formula; symmetry; theory; mean nearest-neighbour (NN) distance of platinum for a coordination number of 13 [Å]; mean nearest-neighbour (NN) distance of manganese for a coordination number of 13 [Å]
monoclinic Fe5Co2MnPtNi; Pm; DFT (PBEsol); 2.663; 2.576